TiGeO4 (I4_1md), temperature: 300, carriers: electrons, doping: 19
functional: AMSET in r2SCAN with spin-orbit coupling
μ_e (AMSET, 300 K): 24 cm²/(V s)
AMSET thermopower at n = 10¹⁹ cm⁻³ and T = 300 K: -281 μV K⁻¹
AMSET-calculated power factor (PF) at 300 K, maximised over electron concentration: 6.9 μW/(cm K²)